First-principles data

With DFT (r2SCAN), we obtain for Mo3CrN4 (space group C2/m) (at 15 GPa) a net magnetization of 0.0 μB/atom.
With revPBE, we obtain for Ge3Si3C2 (space group R3m) an E_form of 0.5 eV/atom.